First-principles data

Calculations on the band of the antisymmetric Si-N stretch of N bonded to Hf and two Si (one mode per cell) at the reacting site after the step N-H* + HfCl4 → N-HfCl3* + HCl on β-Si3N4(0001) covered with NH2 (6.0 nm⁻²) and NH (6.0 nm⁻²) (1.5 nm² supercell) with GGA-PBEsol (remark: the product may have lower forms) yield a mean length of the stretching bonds of 1.708 Å.
Calculations on the band of the Si-O stretch of O bonded to B and Si (mixed with the B-Cl stretch of Cl bonded to B; one mode per cell) at the reacting site after the step O-SiMe3* + BCl3 → O-BCl2* + SiMe3Cl (earlier: SiMe3(NMe2) binds at O-H and loses NMe2 as HNMe2) on α-cristobalite SiO2(101) surface with 4.9 single silanol groups per nm² (1.6 nm² supercell) with rev-vdW-DF2 (remark: the product may have lower forms) yield a mean length of the stretching bonds of 1.653 Å.
With r2SCAN+rVV10, we obtain for the band of the Si-H stretch of SiH bonded to three Si (3 modes per cell) at the reacting site before the step Si-H* + CoCp2 → Si-C5H5* + CoH(C5H5) on 2×1-reconstructed (100) face of silicon with one hydrogen atom chemisorbed on every dimer atom (1.2 nm² supercell) a mean length of the stretching bonds of 1.493 Å and a Cartesian force constant between the bond's two atoms (along the bond) of 16.1 eV/Å².